DFT results

crystal & symmetry & functional & cell volume per atom [Å3/atom] \\
\hline
SrMgCl$_{4}$ & I4$_{1}$/a, tetragonal & r2SCAN+rVV10 & 25.6 \\
Zr3Pd2Al & P4/mmm & r²SCAN & 18.5 \\
Ca$_{3}$Cu & P4/mmm, tetragonal & r²SCAN & 31.8 \\
K$_{3}$Np(PO$_{4}$)$_{2}$ & P2$_{1}$/m, monoclinic & r²SCAN & 14.4 \\
Tl$_{4}$CePm$_{3}$S$_{8}$ & R$\bar{3}$m, rhombohedral & r2SCAN+rVV10 & 27.4 \\
Ca$_{2}$Co$_{2}$AlC & Immm, orthorhombic & r²SCAN & 18.0 \\
V$_{3}$Te$_{2}$Se$_{4}$ & P3m1, trigonal & r2SCAN+rVV10 & 22.9 \\
YMg$_{14}$Cu & P$\bar{6}$m2, hexagonal & r²SCAN & 22.5 \\
MnFeSi$_{2}$ & P4/mmm, tetragonal & r²SCAN & 10.4 \\
Nb2WCr & P4/mmm & r²SCAN & 15.9 \\
Ba2PdGa3 & Fmmm & r²SCAN & 28.1 \\
Ti$_{2}$GaAl$_{5}$ & Pbam, orthorhombic & r²SCAN & 15.4 \\
Cr$_{4}$RuRh & F$\bar{4}$3m, cubic & r²SCAN & 12.1 \\
Mg5Pd2Sn4 & Pbam & r²SCAN & 20.6 \\
Sr$_{4}$Pd$_{2}$Pt & R$\bar{3}$m, rhombohedral & r²SCAN & 29.2 \\
Lu(OH)3 & R-3 & r²SCAN & 9.8 \\